(111) ε-FeSi surface (No. 198) / r2SCAN meta-GGA / surface energy 2.2 J/m2
ZnFeAl$_2$Te$_6$ (No. 166) / r²SCAN+rVV10 / formation energy -0.3 eV/atom
Mn$_2$GaGe (No. 107) / r2SCAN meta-GGA / density 6.67 g/cm³ / energy above competing phases 88 meV/atom / cohesive energy 3.40 eV/atom / states at Fermi level 0.32 per eV per atom
CaF2-type PtGa$_2$ / r2SCAN meta-GGA / bulk modulus 135 GPa